Calculated properties

Q: What does r²SCAN give for MnZn13 (C2/m)?
A: The nearest-neighbour Zn–Zn distance is 2.55 Å and the NN Mn–Zn separation is 2.75 Å.

Task: estimate the r²SCAN result for cubic Ir₆Sr₄O₁₉ (#197).
Answer: Ir-site μ_spin magnitude (incl. SOC) 0.37 μB

Task: estimate the r²SCAN result for tetragonal Co₂Ta₂Mg (#127).
Answer: ρλ figure of merit along the worst transport axis 34.7 ×10⁻¹⁶ Ω m²

Task: estimate the r2SCAN+rVV10 result for Ge4Te9 (Pca21).
Answer: intralayer electron effective mass 0.64 m_0, conduction-band density-of-states effective mass 0.97 m_0, effective density of states in the conduction band at 300 K 2.4e+19 per cm³, energy distance from the lowest conduction band to the next 0.07 eV, valence-band hole effective mass 1.1 m_0 and intralayer hole effective mass 0.86 m_0